Computed values

1. amorphous Al<sub>0.7</sub>Ti<sub>0.3</sub>O<sub>1.41</sub>N<sub>0.16</sub>/4H-SiC insulator-semiconductor interface: r2SCAN with hybrid band edges (remark: a learned potential made the glass) hole tunneling barrier 2.074 eV
2. ZrO<sub>2</sub>(001) [P4<sub>2</sub>/nmc] with an Ag(100) [Fm-3m] overlayer: r2SCAN+rVV10 smallest cross-interface atomic separation 2.30 Å, interface dipole potential 0.12 eV
3. TiSi<sub>2</sub>(001) [Fddd]/LaOF(101) [P4/nmm] interface: r2SCAN+rVV10 with HSE06 band edges (remark: this method failed a lab check: a barrier's change between two metals on one substrate) n-type Schottky barrier 2.76 eV, p-type Schottky barrier 3.63 eV
4. GaS(0001) [P6<sub>3</sub>/mmc] with a Sr<sub>2</sub>PdO<sub>3</sub>(001) [Immm] overlayer: r2SCAN+rVV10 interface separation energy 0.36 J/m², smallest cross-interface atomic separation 3.10 Å, interface dipole potential -0.78 eV
5. NdBO<sub>3</sub>(100) [Pnma] with a WC(11-20) [P-6m2] overlayer: r2SCAN+rVV10 smallest cross-interface atomic separation 2.03 Å, interface dipole potential 1.59 eV
6. TaIr on AlGaAs2(001): r2SCAN with HSE06 band edges (remark: this method failed its lab check) n-type Schottky barrier 0.68 eV, p-type Schottky barrier 1.06 eV
7. Pnma PrScO3(001) on Pbcm TlF(001): r2SCAN+rVV10 interface separation energy 1.32 J/m², smallest cross-interface atomic separation 2.11 Å, interface dipole potential 0.27 eV
8. SrZrO<sub>3</sub>(110) [Pm-3m] covered by BaZnF<sub>4</sub>(010) [Cmc2<sub>1</sub>]: r2SCAN+rVV10 with HSE06 band edges valence band offset E<sub>v</sub>(BaZnF<sub>4</sub>) − E<sub>v</sub>(SrZrO<sub>3</sub>) -3.32 eV, conduction band offset E<sub>c</sub>(BaZnF<sub>4</sub>) − E<sub>c</sub>(SrZrO<sub>3</sub>) -1.00 eV
9. Cu<sub>2</sub>CdGeSe<sub>4</sub>(001) [I-42m] with an YPd<sub>3</sub>(100) [Pm-3m] overlayer: r2SCAN+rVV10 smallest cross-interface atomic separation 2.51 Å, interface dipole potential -1.07 eV
10. film of Ir(111) on ScPO<sub>4</sub>(100) (zircon structure): r2SCAN+rVV10 interfacial separation 2.14 Å
11. MgSc<sub>2</sub>S<sub>4</sub>(110) [Fd-3m] with a Gd<sub>2</sub>O<sub>3</sub>(110) [Ia-3] overlayer: r2SCAN+rVV10 interface separation energy 1.26 J/m², smallest cross-interface atomic separation 1.89 Å, interface dipole potential -1.23 eV
12. Pd(111) [Fm-3m] with a La<sub>2</sub>SiO<sub>5</sub>(010) [P2<sub>1</sub>/c] overlayer: r2SCAN+rVV10 (remark: this method missed its lab check) out-of-plane static permittivity of the film's bulk crystal 14.5, bulk ε<sub>∞</sub> of the film material along the surface normal 3.65
13. Pt<sub>3</sub>Sn(111)/1L BiOBr: r2SCAN+rVV10 unrelaxed separation energy per unit area 0.351 J/m², interfacial spacing 3.325 Å, contact work function 5.256 eV, change in vacuum level upon adsorption of the 2D material -0.336 eV
14. Sb substituting for Si at the TiC(111)/4H-SiC(000-1) interface, 0.76×10¹⁴ per cm²: DFT (r2SCAN) (remark: a nearly equal site gives another shift; the Fermi level reaches a band edge; an idealized interface; this method failed its lab check on Si and Ge) change in n-type Schottky barrier height (doped − undoped) -0.45 eV
15. NbAs(101) [I4<sub>1</sub>md]/BeO(11-20) [P6<sub>3</sub>mc] interface: r2SCAN+rVV10 with HSE06 band edges (remark: this method failed a lab check: a barrier's change between two metals on one substrate) n-type Schottky barrier 4.99 eV, p-type Schottky barrier 4.61 eV
16. film of FeNi<sub>3</sub> on diamond(001): DFT (r2SCAN) interfacial energy 3.54 J/m²